K2Li2PaS4 (space group C2/m, no. 12) by DFT (r2SCAN) → atomic volume 23.8 Å³/atom
tellurohauchecornite (BiNi9TeS8) by DFT (r2SCAN) → maximum integrated spin magnetization within an atomic sphere 0.43 Bohr magnetons
SrCuScTe3 (space group P2_1/m, no. 11) by r2SCAN+rVV10 → bulk modulus K 44 GPa
Ba3Ag2Sn2 (space group C2/m, no. 12) by DFT (r2SCAN) (remark: metallic, and in good metals electrons carry most of the heat) → Pugh's ductility index (B/G) 2.19, longitudinal sound velocity 2.94 km s⁻¹, transverse elastic wave velocity vt 1.57 km s⁻¹, vm 1.75 km s⁻¹, θD 158 K, minimum lattice thermal conductivity 0.31 W/m·K
BaLaAuSi3 (space group Fmmm, no. 69) by DFT (r2SCAN) → interband contribution to ε2 at 0.5 eV 27, interband contribution to ε2 at 0.75 eV 16, interband contribution to ε2 at 1 eV 15, interband contribution to ε2 at 1.25 eV 16, interband contribution to ε2 at 1.5 eV 15, interband contribution to ε2 at 2 eV 19
Mg2Ga4Al (space group I4/mmm, no. 139) by DFT (r2SCAN) → magnitude of the Ga quadrupole coupling constant 14.4 MHz, highest nuclear quadrupole resonance frequency of gallium 7.81 MHz, EFG tensor eigenvalue Vzz for Al 1.12 ×10²¹ V/m², ηQ(Al) 0.00, magnitude of the Al quadrupole coupling constant 3.98 MHz, highest nuclear quadrupole resonance frequency of aluminum 1.19 MHz
LaY2ScTe4 (space group P2/m, no. 10) by r2SCAN+rVV10 → ωp 4.79 eV, √⟨v_F²⟩ 6.23 ×10⁵ m/s, electrical resistivity times electron MFP 14.1 ×10⁻¹⁶ Ω m², smallest principal plasma frequency 4.76 eV, highest plasma frequency ωp in any direction 4.83 eV, product of bulk resistivity and mean free path (ρ0λ) along the optimal axis 13.7 ×10⁻¹⁶ Ω m²
TaV2Ga (space group P4/mmm, no. 123) by DFT (r2SCAN) → unscreened free-carrier plasma energy ħω_p 2.59 eV, lowest of the three principal unscreened plasma energies 2.22 eV, lowest plasmon energy 19.44 eV, total solar absorptance of an opaque surface 45 %, visible light transmittance of a 10 nm film 16 %, width of the energy range where the principal components of Re ε differ in sign 0.00 eV
Er2O2(CN2) (space group P-3m1) by DFT (r2SCAN) → C–N nearest-neighbor distance 1.23 angstrom, Er–O nearest-neighbor distance 2.19 angstrom
Rb2NaScBr6 (space group I4/m, no. 87) by r2SCAN+rVV10 → DOS effective mass md* of the conduction band 10 m_0, conduction band effective density of states Nc at room temperature 8.2e+20 cm^-3, ΔE to next CB 0.00 eV, mh* 2.1 m_0, m*_DOS,h 7.2 m_0, valence band effective density of states Nv at room temperature 4.9e+20 cm^-3
La2Pd2In3 (space group C2/m, no. 12) by DFT (r2SCAN) → number of 5d electrons per lanthanum atom in filled states 2.1, EF-referenced center of mass of the occupied La 5d partial DOS -2.08 eV, number of 4f electrons per lanthanum atom in filled states 0.2, EF-referenced center of mass of the occupied La 4f partial DOS -1.73 eV, number of 4d electrons per palladium atom in filled states 9.3, EF-referenced center of mass of the occupied Pd 4d partial DOS -3.31 eV
Ca3VPd12 (space group P4/mmm) by DFT (r2SCAN) → DOS at the Fermi level 0.64 per eV per atom
KGaOS (space group Pmc2_1, no. 26) by DFT (r2SCAN) → EFG tensor eigenvalue Vzz for K -3.53 ×10²¹ V/m², ηQ(K) 0.72, magnitude of the K quadrupole coupling constant 5.14 MHz, highest nuclear quadrupole resonance frequency of potassium 2.79 MHz, EFG tensor eigenvalue Vzz for Ga -5.24 ×10²¹ V/m², ηQ(Ga) 0.12
La6Ru2Ag (space group C2/m, no. 12) by DFT (r2SCAN) → number of 4d electrons per silver atom in filled states 9.7, EF-referenced center of mass of the occupied Ag 4d partial DOS -4.94 eV
ScTa3C4 (space group Cmmm, no. 65) by DFT (r2SCAN) → Fermi-level density of states g(EF) in the presence of SOC 0.26 per eV per atom, E_coh (SOC) 7.93 eV atom⁻¹
Ti2AuGa2 (space group P4/mbm, no. 127) by DFT (r2SCAN) → magnitude of the Ga quadrupole coupling constant 21.2 MHz, highest nuclear quadrupole resonance frequency of gallium 10.6 MHz
KEuO2 (space group P6_3/mmc, no. 194) by DFT (r2SCAN) → magnetisation μ0M 1.04 T
BaPd2Zn2 (space group I4/mmm) by DFT (r2SCAN) → atomic volume 20.9 Å³/atom
Hg2Tl6Sb (space group P-62m, no. 189) by DFT (r2SCAN) → interband contribution to ε2 at 3 eV 11, interband contribution to ε2 at 5 eV 3.3
Ca3AlP3 (space group P-1) by r2SCAN+rVV10 → DOS effective mass md* of the conduction band 2.0 m_0, conduction band effective density of states Nc at room temperature 7.3e+19 cm^-3, ΔE to next CB 0.17 eV, mh* 0.83 m_0, m*_DOS,h 1.4 m_0, valence band effective density of states Nv at room temperature 4.3e+19 cm^-3
NbCoAl (space group P-62m, no. 189) by DFT (r2SCAN) → magnetisation μ0M 0.28 T, spin polarization ratio at the Fermi level 26 %
YbNi2F8 (space group C2) by r2SCAN+U → DOS effective mass md* of the conduction band 22 m_0, conduction band effective density of states Nc at room temperature 2.6e+21 cm^-3, energy offset of the next same-spin conduction band 0.52 eV, m*_DOS,h 31 m_0, valence band effective density of states Nv at room temperature 4.4e+21 cm^-3, splitting between the top valence band and the next same-spin band 0.05 eV
CH3OSCl (space group P2_1/c, no. 14) by r2SCAN+rVV10 → average QTAIM atomic volume of C 11.0 Å^3, average QTAIM atomic volume of H 5.7 Å^3, average QTAIM atomic volume of O 17.6 Å^3, average QTAIM atomic volume of S 14.9 Å^3, average QTAIM atomic volume of Cl 30.8 Å^3
KAu(SeO4)2 (space group C2/m, no. 12) by DFT (r2SCAN) → average QTAIM atomic volume of K 20.6 Å^3, average QTAIM atomic volume of Au 17.7 Å^3, average QTAIM atomic volume of Se 8.2 Å^3, average QTAIM atomic volume of O 15.6 Å^3
Na2LiVS4 (space group Pmn2_1, no. 31) by r2SCAN shifted to the HSE06 gap → a-axis refractive index at 589 nm 2.63, index of refraction along b at a wavelength of 589 nm 2.62, c-axis refractive index at 589 nm 2.61
TiMnAs (space group P-62m, no. 189) by r2SCAN + SOC → spin magnetization 0.20 T
Ba2FePtO6 (space group R-3m) by r2SCAN+U → number of 2p electrons per oxygen atom in filled states 5.1, EF-referenced center of mass of the occupied O 2p partial DOS -2.75 eV
HfRhAu (space group P4/nmm, no. 129) by DFT (r2SCAN) → atomic volume 17.3 Å³/atom
Ba2PtInO6 (space group Fm-3m) by DFT (r2SCAN) → Fermi-level density of states g(EF) in the presence of SOC 0.55 per eV per atom
ZnBeSe2 (space group R3m, no. 160) by DFT (r2SCAN) → bulk modulus K 71 GPa
ordered BaBr0.5Cl1.5 (space group P-4m2, no. 115) by r2SCAN+rVV10 → calculated Eg 5.57 eV
Cs2NaAlP2 (space group Ibam) by r2SCAN+rVV10 → average QTAIM atomic volume of Cs 37.4 Å^3, average QTAIM atomic volume of Na 9.5 Å^3, average QTAIM atomic volume of Al 6.9 Å^3, average QTAIM atomic volume of P 39.6 Å^3